Simulation summary

CH3/Ir(111) with 1.9 EtCp nm⁻² preadsorbed (1.61 nm² cell) was studied in optB88-vdW//rev-vdW-DF2 (remark: the same calculation in rev-vdW-DF2 missed its lab check on clean surfaces), where its adsorption energy (negative if bound) equals -2.13 eV. Within HSE06-D3//r2SCAN+rVV10, TiCl4 adsorbed on GaN(0001), with three Cl for every four top Ga atoms (coverage 0.95 per nm², intact) (remark: not checked against measurements; the slab has an unscreened polarization field) is found to have an adsorption energy (negative if bound) of -0.52 eV. Within RPA@PBEsol//r2SCAN+rVV10, bare m-HfO2(001) with adsorbed H2O (coverage 0.95 per nm², intact) (remark: not checked against measurements; the surface is metastable, as it has a lower form; at best metastable, as a reacted form is lower in r2SCAN+rVV10) is found to have an adsorption energy (negative if bound) of -1.45 eV. Within ωB97M-V//r2SCAN+rVV10, AlMe2Cl adsorbed on 4H-SiC(0001), with one OH on each top Si atom (coverage 1.02 per nm², intact) (remark: not checked against measurements; an idealized termination; counts from the monomer, though the vapour can be largely dimers) is found to have an adsorption energy (negative if bound) of -1.01 eV. atomic Cl adsorbed on Pt(111), with a quarter layer of O in fcc hollows (2×2) (coverage 0.94 per nm²) was studied in RPBE (remark: not checked against measurements), where its adsorption energy (negative if bound) equals -2.06 eV and its adsorption energy (against half a free Cl2 molecule) equals -0.77 eV. Within r2SCAN+rVV10 in VASP, Si(nPr)Cl3 adsorbed on bare Cu(111) (coverage 1.14 per nm², intact) (remark: this method missed its lab check; at best metastable, as a reacted form is lower in r2SCAN+rVV10) is found to have an adsorption energy (negative if bound) of -0.77 eV. Within HSE06-D3//r2SCAN+rVV10, MeOH adsorbed on hydroxylated monoclinic ZrO2(-111), with 4.5 bridging OH per nm² (coverage 0.75 per nm², intact) (remark: not checked against measurements; a bond of the surface opens) is found to have an adsorption energy (negative if bound) of -1.39 eV. Within optB88-vdW//rev-vdW-DF2, N2H4 adsorbed on N-terminated ε-TaN(10-11) (remark: the same calculation in rev-vdW-DF2 missed its lab check) is found to have an adsorption energy (negative if bound) of -2.05 eV and a formation energy (against NH3(g) and H2(g)) of -0.17 eV. Within ωB97M-V//r2SCAN+rVV10, HNMe2 adsorbed on amorphous Al2O3 with 7.2 OH per nm² (coverage 0.90 per nm², intact) (remark: not checked against measurements; one small patch, and a learned potential made the glass; the surface is metastable, as it has a lower form) is found to have an adsorption energy (negative if bound) of -1.55 eV. CF adsorbed on bare NiSi(010), in the setting Pnma, whose b is the shortest axis (coverage 0.89 per nm², intact) was studied in vdW-DF2 (remark: not checked against measurements; the thin slab distorts; the surface is metastable, as it has a lower form; a bond of the surface opens), where its adsorption energy (negative if bound) equals -3.76 eV. NbCl5 on the (101) face of low-cristobalite SiO2 bearing 4.9 single silanol groups per nm² (coverage 0.61 per nm², intact) was studied in rev-vdW-DF2//r2SCAN+rVV10 (remark: the same calculation in r2SCAN+rVV10 missed its lab check), where its adsorption energy (negative if bound) equals -0.88 eV. Within r2SCAN+rVV10//rev-vdW-DF2, HCHO adsorbed on Al/Ni-terminated NiAl(110) (remark: the same calculation in rev-vdW-DF2 missed its lab check) is found to have an adsorption energy (negative if bound) of -1.40 eV and a formation energy (against CH4(g), H2O(g) and H2(g)) of 1.21 eV. Within HSE06-D3//r2SCAN+rVV10, clean NiO(100) with adsorbed NH3 (coverage 0.73 per nm², intact) (remark: not checked against measurements; no Hubbard U) is found to have an adsorption energy (negative if bound) of -0.90 eV. Co(acac)2 adsorbed on Co/Si-terminated CoSi2(110) (acac: acetylacetonate) was studied in r2SCAN+rVV10//rev-vdW-DF2 (remark: the same calculation in rev-vdW-DF2 missed its lab check; may be bound too weakly, as this method favours another spin), where its adsorption energy (negative if bound) equals -3.24 eV and its formation energy (against Co(s), CH4(g), H2O(g) and H2(g)) equals 9.14 eV. tBuCOOH adsorbed on bare α-MoO3(010) (coverage 0.77 per nm², intact) was studied in rev-vdW-DF2//r2SCAN+rVV10, where its adsorption energy (negative if bound) equals -0.44 eV. Within r2SCAN+rVV10, hexafluorobutadiene adsorbed on Si(100)-(2×1), with one OH and one H on each dimer, and every OH on the same side of the row (coverage 0.85 per nm², intact) (remark: not checked against measurements; at best metastable, as a reacted form is lower in r2SCAN+rVV10) is found to have an adsorption energy (negative if bound) of -0.41 eV. CO adsorbed on N/Ti-terminated TiN(100) was studied in optB88-vdW//rev-vdW-DF2 (remark: the same calculation in rev-vdW-DF2 missed its lab check), where its adsorption energy (negative if bound) equals -0.89 eV and its formation energy (against CH4(g), H2O(g) and H2(g)) equals 1.74 eV. AlH2(hfac) on Ru(0001) (hfac: hexafluoroacetylacetonate) was studied in optB88-vdW//rev-vdW-DF2 (remark: the same calculation in rev-vdW-DF2 missed its lab check; some starts fell apart, so it may be short-lived), where its adsorption energy (negative if bound) equals -3.70 eV and its formation energy (against Al(s), H2O(g), CH4(g), HF(g) and H2(g)) equals 4.61 eV. SiHCl3 adsorbed on Si-terminated tetragonal MoSi2(112) precovered with 12.1 O per nm² (1.24 nm² cell) was studied in RPBE//rev-vdW-DF2 (remark: the same calculation in rev-vdW-DF2 missed its lab check on clean surfaces; the surface itself rearranges; the layer has a lower arrangement that the search missed; may include a further rebuilding of the surface), where its adsorption energy (negative if bound) equals 0.27 eV. single-atom Br adsorbate on the mixed Hf+N termination of HfN(100) was studied in r2SCAN+rVV10//rev-vdW-DF2 (remark: the same calculation in rev-vdW-DF2 missed its lab check; the program warned about an electronic state), where its adsorption energy (negative if bound) equals -4.61 eV and its formation energy (against HBr(g) and H2(g)) equals -2.92 eV. Within RPBE//rev-vdW-DF2, the MoOI4/Mo(321) adsorption system (remark: the same calculation in rev-vdW-DF2 missed its lab check; some starts fell apart, so it may be short-lived) is found to have an adsorption energy (negative if bound) of -5.84 eV and a formation energy (against Mo(s), HI(g), H2O(g) and H2(g)) of -6.74 eV. Within RPBE//rev-vdW-DF2, the RhCl3/Rh(211) adsorption system (remark: the same calculation in rev-vdW-DF2 missed its lab check; some starts fell apart, so it may be short-lived) is found to have an adsorption energy (negative if bound) of -4.25 eV and a formation energy (against Rh(s), HCl(g) and H2(g)) of -2.03 eV. Within ωB97M-V//r2SCAN+rVV10, atomic F adsorbed on chlorinated rutile TiO2(110), with 2.6 terminal Cl and 2.6 bridging Cl per nm² (coverage 0.87 per nm²) (remark: not checked against measurements; depends on the slab's thickness; a bond of the surface opens) is found to have an adsorption energy (negative if bound) of -3.03 eV and an adsorption energy (against half a free F2 molecule) of -2.22 eV. Within optB88-vdW//rev-vdW-DF2, SiBr2 on Si-terminated C54-TiSi2(111) (remark: the same calculation in rev-vdW-DF2 missed its lab check; some starts fell apart, so it may be short-lived) is found to have an adsorption energy (negative if bound) of -1.99 eV and a formation energy (against HBr(g), SiH4(g) and H2(g)) of -2.26 eV. Within RPBE-D3//r2SCAN+rVV10, MeOH adsorbed on bare wurtzite ZnO(10-10) (coverage 0.75 per nm², intact) is found to have an adsorption energy (negative if bound) of -1.32 eV. pyrrole adsorbed on amorphous Si3N4 with 4.3 NH2 and 4.3 NH per nm² (coverage 0.86 per nm², intact) was studied in RPBE-D3//r2SCAN+rVV10 (remark: not checked against measurements; one small patch, and a learned potential made the glass; the surface is metastable, as it has a lower form), where its adsorption energy (negative if bound) equals -0.82 eV. Within r2SCAN+rVV10//rev-vdW-DF2, CH2CHCCH adsorbed on Al/Rh-terminated RhAl(110) (remark: the same calculation in rev-vdW-DF2 missed its lab check) is found to have an adsorption energy (negative if bound) of -2.68 eV and a formation energy (against CH4(g) and H2(g)) of 4.95 eV. HNMe2 adsorbed on fluorinated bixbyite In2O3(111), with 3.4 bridging F per nm² (coverage 0.56 per nm², intact) was studied in RPBE-D3//r2SCAN+rVV10 (remark: not checked against measurements), where its adsorption energy (negative if bound) equals -1.31 eV. AlH3(N(CH3)3) adsorbed on Al-terminated Al3Ti(110) was studied in rev-vdW-DF2 (remark: this method missed its lab check), where its adsorption energy (negative if bound) equals -1.46 eV and its formation energy (against Al(s), CH4(g), NH3(g) and H2(g)) equals 1.15 eV. Within rev-vdW-DF2, Al(CH3CH(CH2)CH3)2Cl adsorbed on the Al/Co-terminated CoAl(110) surface (remark: this method missed its lab check; some starts fell apart, so it may be short-lived) is found to have an adsorption energy (negative if bound) of -2.08 eV and a formation energy (against Al(s), CH4(g), HCl(g) and H2(g)) of 1.93 eV. HN(CH3)2 on Si-terminated TaSi2(10-12) was studied in r2SCAN+rVV10//rev-vdW-DF2 (remark: the same calculation in rev-vdW-DF2 missed its lab check), where its adsorption energy (negative if bound) equals -1.30 eV and its formation energy (against CH4(g), NH3(g) and H2(g)) equals 0.81 eV. Al(CH3)ClF on Al-terminated Al3Ta(110) was studied in optB88-vdW//rev-vdW-DF2 (remark: the same calculation in rev-vdW-DF2 missed its lab check), where its adsorption energy (negative if bound) equals -2.05 eV and its formation energy (against Al(s), CH4(g), HCl(g), HF(g) and H2(g)) equals -4.12 eV.